{"formula": "Sc3Ni8Sb", "sg": "R3m", "xc": "r2SCAN", "heat of formation [eV per atom]": -0.4}
{"formula": "TaPd6In", "sg": "P4/mmm", "xc": "r2SCAN", "heat of formation [eV per atom]": -0.5}
{"formula": "Ca2LaIr2", "sg": "Immm", "xc": "r2SCAN", "heat of formation [eV per atom]": -0.5}
{"formula": "BaRuOF4", "sg": "Pbcm", "xc": "r2SCAN", "heat of formation [eV per atom]": -2.8}
{"formula": "CaMgAu6", "sg": "Pmm2", "xc": "r2SCAN", "heat of formation [eV per atom]": -0.5}
{"formula": "Cm2AsS", "sg": "R-3m", "xc": "r2SCAN", "heat of formation [eV per atom]": -1.9}
{"formula": "C11H10N2O2S2", "sg": "P-1", "xc": "r2SCAN+rVV10", "heat of formation [eV per atom]": -0.1}
{"formula": "Ba2Au6ZnSi", "sg": "Fm-3m", "xc": "r2SCAN", "heat of formation [eV per atom]": -0.5}
{"formula": "NaCuNpTe3", "sg": "Cmcm", "xc": "r2SCAN+rVV10", "heat of formation [eV per atom]": -0.9}
{"formula": "Pd8SnTe2", "sg": "C2/m", "xc": "r2SCAN", "heat of formation [eV per atom]": -0.4}
{"formula": "TlGeClF2", "sg": "P21/m", "xc": "r2SCAN+rVV10", "heat of formation [eV per atom]": -1.8}
{"formula": "Ti4InC2Bi", "sg": "P-6m2", "xc": "r2SCAN", "heat of formation [eV per atom]": -0.7}